Simulation summary

PBEsol gives Na2Zn2CSe (P4mm) (under uniaxial strain of +2.4% in the [001] direction, other dimensions fixed) a hole conductivity effective mass (directional harmonic mean) of 0.779 mₑ, an E_strained − E_unstrained of 0.483 meV per atom and a uniaxial stress σ (positive in tension) of 0.792 GPa.
PBE predicts that a two-dimensional structure of hafnium sulfide HfS3 (biaxial strain ε∥ = +1.6%) has a calculated direct band gap of 1.280 eV.
r2SCAN predicts that B2Al3P4As (R3m) has an average electron effective mass of 0.38 mₑ.
revTPSS gives Sn (Pm-3m) (remark: doubtful) an average DOS within approximately ±0.4 eV of the Fermi level of 0.541 states/eV per atom.
PBEsol predicts that the titanium chromium carbide TiCrC2 (R-3m) ((0001)-plane biaxial strain: +1%) has an average DOS within approximately ±0.2 eV of the Fermi level of 0.526 states/eV per atom, an average electron speed at the Fermi level of 2.741 10⁵ m/s, an E_strained − E_unstrained of 3.484 meV per atom and a mean in-plane stress (negative in compression) of 6.107 GPa.
PBEsol predicts that the cobalt germanide Co2Ge (Pnma) has an atomic volume of 11.1 A^3/atom.
PBE gives a sheet of In2GaAl3S9 (remark: doubtful) an E_vac − E_VBM of 7.29 eV.
When unstrained SiC (α, P63mc) is measured, the electron mass is 0.6 m_e (averaged effective mass). PBEsol predicts that 27R-SiC (R3m) (-0.8% [11-20] uniaxial strain) has an average electron effective mass of 0.39 mₑ.